Compound & Space group & Theory & Remark & Result \\
\hline
LaScO$_{3}$/KTa$_{0.75}$Sb$_{0.25}$O$_{3}$ interface on LaScO$_{3}$(001) & - & a dielectric-dependent hybrid + spin-orbit coupling & - & valence band step from KTa$_{0.75}$Sb$_{0.25}$O$_{3}$ to LaScO$_{3}$ 0.268 eV; calculated bandgap of LaScO$_{3}$ 6.17 eV; calculated bandgap of KTa$_{0.75}$Sb$_{0.25}$O$_{3}$ 3.95 eV \\
Pmc2$_{1}$ AlGaN$_{2}$(100) [wurtzite (11-20)] with a Cmcm Hf$_{3}$AlN(001) overlayer & - & r2SCAN+rVV10 & - & smallest cross-interface atomic separation 2.11 Å; interface dipole potential step ΔV -0.311 eV \\
Pm-3n W(111) on P63mc InN(0001)A & - & r2SCAN+rVV10 & this method failed a lab check: work of separation & work of separation W$_{sep}$ 4.66 J m⁻² \\
Ima2 Ca$_{2}$Ga$_{2}$O$_{5}$(010)/Pna2$_{1}$ ZnSiN$_{2}$(010) & - & r2SCAN+rVV10 with HSE06 band edges & - & valence band step from ZnSiN$_{2}$ to Ca$_{2}$Ga$_{2}$O$_{5}$ -0.849 eV; conduction band step from ZnSiN$_{2}$ to Ca$_{2}$Ga$_{2}$O$_{5}$ -1.72 eV \\
orthorhombic C3 V4 & Cmmm & r²SCAN & - & first-step magnesium uptake by weight of starting material 60.8 % \\
Mo on AlP(001) & - & r2SCAN with HSE06 band edges & this method failed a lab check: a barrier's change between two contacts on one III–V crystal; this method failed a lab check: a barrier's change between two nitrides or other such compounds on Si or Ge & E$_{c}$ − E$_{F}$ at the interface 0.576 eV; E$_{F}$ − E$_{v}$ at the interface 1.68 eV \\
CuPd(110)/rutile-type SnO$_{2}$(110) interface & - & r2SCAN+rVV10 & this method failed a lab check: a work of adhesion's change between two substrates & work of separation W$_{sep}$ 1.61 J m⁻²; work of adhesion (capped at twice the metal surface energy) 1.61 J m⁻²; angle of contact 100 degrees \\
CdBr$_{2}$/In2Se3-tet vdW heterojunction & - & r2SCAN+rVV10 with HSE06 band edges & this method failed a lab check: barrier for holes & valence band step from CdBr$_{2}$ to In$_{2}$Se$_{3}$-tet 2.41 eV \\
Fm$\bar{3}$m CaO(100) with a F$\bar{4}$3m SiC(110) overlayer & - & r2SCAN+rVV10 & - & work of separation W$_{sep}$ 1.19 J m⁻²; smallest cross-interface atomic separation 1.70 Å; interface dipole potential step ΔV 3.16 eV \\
In2Se3-down on MgPSe3 & - & r2SCAN+rVV10 with HSE06 band edges & - & conduction band step from MgPSe$_{3}$ to In$_{2}$Se$_{3}$-down -0.433 eV \\
Ca dissolved in Cu at 550 K & - & r²SCAN & - & grain-boundary segregation free energy ΔG$_{seg}$ -1.34 eV; GB segregation energy at the energetically preferred site -1.51 eV; change in crystal volume due to one solute atom 14.2 Å3 \\
Im$\bar{3}$m Mo(110) with a P6$_{3}$/mmc Er(0001) overlayer & - & r2SCAN+rVV10 & - & work of separation W$_{sep}$ 3.63 J m⁻²; smallest cross-interface atomic separation 2.76 Å; junction contact potential -1.34 eV \\
R$\bar{3}$m CuRhO$_{2}$(10$\bar{1}$4) with a P2$_{1}$/c BaO$_{2}$H$_{2}$(011) overlayer & - & r2SCAN+rVV10 & - & smallest cross-interface atomic separation 1.82 Å \\
P$\bar{3}$m1 HfS$_{2}$(0001) with a Pm$\bar{3}$m ZrRu(110) overlayer & - & r2SCAN+rVV10 & this method failed a lab check: work of separation & work of separation W$_{sep}$ 1.85 J m⁻² \\
R$\bar{3}$m RbNdO$_{2}$(10$\bar{1}$4) with a Pm$\bar{3}$m HfRu(110) overlayer & - & r2SCAN+rVV10 with HSE06 band edges & this method failed a lab check: a barrier's change between two metals on one substrate; 4f levels left out & E$_{c}$ − E$_{F}$ at the interface 1.30 eV; E$_{F}$ − E$_{v}$ at the interface 3.49 eV \\
PtSTe on PdS2 & - & HSE06 with r2SCAN's spin-orbit shift & - & calculated bandgap of PdS$_{2}$ 2.21 eV; calculated bandgap of PtSTe 1.23 eV \\